Calculated properties

## Pt4 Ti3 (I4/mmm, no. 139), +0.8% uniaxial strain along [100]
BEEF-vdW results
DOS near EF (about ±0.2 eV): 0.861 states/eV per atom
total energy per atom referenced to zero strain: 0.164 meV/atom
uniaxial tensile stress (negative in compression): 0.460 GPa

## ordered PtSe₁.₅Te₀.₅ (P3m1, no. 156), -2% uniaxial strain along [1-100]
optPBE-vdW results
DOS near EF (about ±0.2 eV): 0.293 states/eV per atom
total energy per atom referenced to zero strain: 2.825 meV/atom
uniaxial tensile stress (negative in compression): -1.925 GPa

## S4 V1 Zr1 (Cm, no. 8), on the lattice of ZrMoS4
DFT (LDA) results
DOS near EF (about ±0.2 eV): 0.582 states/eV per atom
spin polarization ratio near the Fermi energy: 21.52 %
maximum spin magnetic moment on a single atom: 0.784 Bohr magnetons

## Ru2 Si3 (I4/mmm, no. 139), on the lattice of Ru2Al3
DFT-PBEsol results
DOS near EF (about ±0.2 eV): 0.882 states/eV per atom

## Cd2 Nb1 (P6/mmm, no. 191)
AM05+SOC results
DOS near EF (about ±0.2 eV): 1.146 states/eV per atom
Fermi-surface average of vF: 2.180 10⁵ m/s

## Au2 Pd2 Zn1 (I4/mmm, no. 139)
DFT (LDA) results
DOS near EF (about ±0.2 eV): 0.252 states/eV per atom

## B6 Mo1 V2 (P6/mmm, no. 191)
hybrid DFT (HSE06) results
DOS near EF (about ±0.2 eV): 0.248 states/eV per atom

## Cu1 Hf4 N2 Zn1 (P-6m2, no. 187), on the lattice of Hf4AuZnN2
DFT (r2SCAN) results
DOS near EF (about ±0.2 eV): 0.540 states/eV per atom